{"formula": "SiC", "sg": "P-6m2, No. 187", "xc": "DFT-PBE", "DOS near EF (about ±0.2 eV) [states/eV per atom]": 0.285, "mean Fermi velocity ⟨vF⟩ [10⁵ m/s]": 10.78, "ΔE relative to P63mc (form 1) [meV atom⁻¹]": 1305}
{"formula": "Ag3Au2InSn2", "sg": "Pm", "case": "-0.8% uniaxial strain along [001]", "xc": "DFT-r2SCAN", "DOS near EF (about ±0.2 eV) [states/eV per atom]": 0.308, "strain energy per atom [meV atom⁻¹]": 0.044, "uniaxial tensile stress (negative in compression) [GPa]": -0.151}
{"formula": "Sn2AlAgLa4", "sg": "C2/m, No. 12", "xc": "DFT (LDA)", "DOS near EF (about ±0.2 eV) [states/eV per atom]": 0.715}
{"formula": "AlBAs2", "sg": "P-6m2, No. 187", "xc": "TPSS", "remark": "doubtful", "DOS near EF (about ±0.2 eV) [states/eV per atom]": 0.048}
{"formula": "VTiCN", "sg": "P4/mmm, No. 123", "xc": "DFT-PBEsol", "DOS near EF (about ±0.2 eV) [states/eV per atom]": 0.528, "mean Fermi velocity ⟨vF⟩ [10⁵ m/s]": 4.922}
{"formula": "TiCrAlC", "sg": "P-3m1", "case": "+1% biaxial strain in the (0001) plane", "xc": "WC", "DOS near EF (about ±0.2 eV) [states/eV per atom]": 0.460, "strain energy per atom [meV atom⁻¹]": 2.567, "avg. in-plane stress (+ = tension) [GPa]": 3.404}
{"formula": "Ta4BC", "sg": "I422, No. 97", "case": "sheared by +4.5% between the [001] and [100] axes", "xc": "DFT-PBEsol", "DOS near EF (about ±0.2 eV) [states/eV per atom]": 0.498, "strain energy per atom [meV atom⁻¹]": 13.78, "shearing stress [GPa]": 7.416}
{"formula": "Al3N2As", "sg": "Imm2, No. 44", "xc": "PBE+D4", "DOS near EF (about ±0.2 eV) [states/eV per atom]": 0.141}
{"formula": "Fe3Co2Mn", "sg": "P4/mmm", "xc": "DFT-PBEsol", "DOS near EF (about ±0.2 eV) [states/eV per atom]": 0.887, "spin polarization near EF [%]": 15.96, "maximum local spin moment [μ_B]": 2.802}
{"formula": "BiNiSbTe4", "case": "freestanding sheet", "xc": "DFT-PBE", "remark": "doubtful", "DOS near EF (about ±0.2 eV) [states/eV per atom]": 0.565, "spin polarization near EF [%]": -9.19}
{"formula": "Nb2TaZr2N5", "sg": "R3m, No. 160", "case": "biaxial ε∥ = -2.25%, (0001) plane", "xc": "DFT-PBEsol", "DOS near EF (about ±0.2 eV) [states/eV per atom]": 0.412, "strain energy per atom [meV atom⁻¹]": 14.71, "avg. in-plane stress (+ = tension) [GPa]": -9.354}
{"formula": "Cu3Mg2O5", "sg": "I-4m2, No. 119", "case": "at a pressure of 12 GPa", "xc": "DFT-PBEsol", "DOS near EF (about ±0.2 eV) [states/eV per atom]": 0.683}
{"formula": "Nb2WCN2", "sg": "P-6m2, No. 187", "xc": "DFT-PBEsol", "DOS near EF (about ±0.2 eV) [states/eV per atom]": 0.272, "unscreened plasma energy averaged over polarisation directions [eV]": 2.616, "unscreened plasma energy in the basal plane [eV]": 3.107, "Drude plasma frequency for light polarized along c [eV]": 1.108, "directionally averaged resistivity–mean free path product [10⁻¹⁶ Ω m²]": 24.09, "in-plane ρλ product [10⁻¹⁶ Ω m²]": 17.03}
{"formula": "hexagonal close-packed Zn", "xc": "vdW-DF-cx", "DOS near EF (about ±0.2 eV) [states/eV per atom]": 0.171, "mean Fermi velocity ⟨vF⟩ [10⁵ m/s]": 14.72}
{"formula": "NiAs-type MoN", "sg": "P63/mmc, No. 194", "case": "+1% (0001) biaxial strain, out-of-plane dimension fixed", "xc": "DFT (LDA)", "DOS near EF (about ±0.2 eV) [states/eV per atom]": 0.473, "mean Fermi velocity ⟨vF⟩ [10⁵ m/s]": 6.856}
{"formula": "CuCd2MgO4", "sg": "P3m1, No. 156", "xc": "DFT (LDA)", "DOS near EF (about ±0.2 eV) [states/eV per atom]": 0.503, "maximum local spin moment [μ_B]": 0.000}
{"formula": "RhMn", "sg": "Pm-3m", "xc": "SCAN", "DOS near EF (about ±0.2 eV) [states/eV per atom]": 0.791, "spin polarization near EF [%]": 69.17, "maximum local spin moment [μ_B]": 3.634, "experimental value": "RhMn (tetragonal CuAu (L1_0) type, P4/mmm): ordered moment = 2.3 μB (for Mn, 77 K, neutron diffraction)"}
{"formula": "CuAgS2", "sg": "P21/c, No. 14", "case": "biaxial ε∥ = +2.4%, (001) plane", "xc": "PBE+D3", "DOS near EF (about ±0.2 eV) [states/eV per atom]": 0.398}
{"formula": "CaNi4PbSi2", "sg": "P-6m2", "xc": "DFT-r2SCAN", "DOS near EF (about ±0.2 eV) [states/eV per atom]": 0.632}
{"formula": "Mn2Te3", "sg": "R-3c", "case": "+1.6% biaxial strain in the (0001) plane", "xc": "WC", "DOS near EF (about ±0.2 eV) [states/eV per atom]": 0.736, "maximum local spin moment [μ_B]": 2.894}
{"formula": "CdNiY2Mg", "sg": "Cmmm, No. 65", "xc": "DFT-PBEsol", "DOS near EF (about ±0.2 eV) [states/eV per atom]": 0.831}
{"formula": "TiTaC2", "sg": "R-3m", "xc": "DFT-PBE", "DOS near EF (about ±0.2 eV) [states/eV per atom]": 0.283}
{"formula": "V4MoP5", "sg": "R-3m, No. 166", "case": "at a pressure of 8 GPa", "xc": "DFT (LDA)", "DOS near EF (about ±0.2 eV) [states/eV per atom]": 0.929}
{"formula": "InZr2C MAX phase", "xc": "rSCAN", "DOS near EF (about ±0.2 eV) [states/eV per atom]": 0.271}
{"formula": "AlBiSb2Te6", "sg": "R3m, No. 160", "xc": "r2SCAN+rVV10", "DOS near EF (about ±0.2 eV) [states/eV per atom]": 0.029}
{"formula": "CrZrN2", "sg": "P-3m1, No. 164", "xc": "DFT-r2SCAN", "remark": "not the ground state", "DOS near EF (about ±0.2 eV) [states/eV per atom]": 0.245, "mean Fermi velocity ⟨vF⟩ [10⁵ m/s]": 5.272, "spin polarization near EF [%]": 21.52, "maximum local spin moment [μ_B]": 2.287}
{"formula": "W2VGe3Si3", "sg": "Cm, No. 8", "case": "-4.5% (001) biaxial strain, out-of-plane dimension fixed", "xc": "DFT-PBEsol", "DOS near EF (about ±0.2 eV) [states/eV per atom]": 0.297, "strain energy per atom [meV atom⁻¹]": 100.0, "avg. in-plane stress (+ = tension) [GPa]": -28.73}
{"formula": "AlCuCaLi", "sg": "F-43m, No. 216", "case": "using the LiCaAgAl cell parameters", "xc": "DFT-PBE", "DOS near EF (about ±0.2 eV) [states/eV per atom]": 0.625, "mean Fermi velocity ⟨vF⟩ [10⁵ m/s]": 4.295}
{"formula": "Zr2NCl", "sg": "P-6m2, No. 187", "xc": "DFT-PBE", "DOS near EF (about ±0.2 eV) [states/eV per atom]": 0.369, "mean Fermi velocity ⟨vF⟩ [10⁵ m/s]": 3.959}
{"formula": "hexagonal diamond Sn", "xc": "AM05", "remark": "doubtful", "DOS near EF (about ±0.2 eV) [states/eV per atom]": 0.042}
{"formula": "InCo6AlN2", "sg": "P4/mmm, No. 123", "xc": "DFT-PBE", "DOS near EF (about ±0.2 eV) [states/eV per atom]": 0.686, "spin polarization near EF [%]": -21.43, "maximum local spin moment [μ_B]": 0.812}
{"formula": "Hf5C2N3", "sg": "C2/m, No. 12", "xc": "LDA (VWN)", "DOS near EF (about ±0.2 eV) [states/eV per atom]": 0.234}